Simulation summary

Calculations on N diffusion along the Σ11 (332)[1-10] symmetric tilt grain boundary in bcc Mo with DFT-PBEsol (remark: the same calculation in r2SCAN missed its lab check) yield a segregation energy, E_seg, with respect to the most stable bulk site in Mo (negative for attraction) of -2.27 eV.